Al₇InN₈ (#8), Co-for-Al substitution (CoAl), ordered alloy, Wyckoff position 4b, coordinated by 4 N at an average distance of 1.89 Å; r2SCAN with HSE06 band edges (remark: this method missed its lab check on levels); zero-phonon line energy E_ZPL for capture of a hole by the defect with charge -1 2.47 eV; Franck-Condon shift dFC for capture of a hole by a center of charge -1 0.49 eV; average phonon energy for hole capture in charge state -1 81 meV; lower bound to the Huang-Rhys S factor for hole capture at a centre in charge state -1 6.0; classical activation barrier to radiationless hole capture at a centre of charge -1 2.01 eV; full width at half maximum of the emission band at 300 K for hole capture at charge -1 0.49 eV